Simulation summary

r²SCAN predicts that arsenic on the oxygen sublattice at a threading screw dislocation with b = [0001] in O1 Zn1 in P6$_3$mc (Burgers vector [0001], line along [0001], lowest core structure found, one defect per 10.4 Å of line) has a shortest bond length of As at the dislocation core in the +3 charge state of 1.80 angstrom, a Löwdin Q(As), core site, charge state +3 of 0.31 e, a distance of the lowest-energy site from the dislocation core centre, charge state +3 of 0.8 angstrom and an excess Voronoi volume of its most stable site in the clean dislocation core, for charge state +3 of -3.3 %.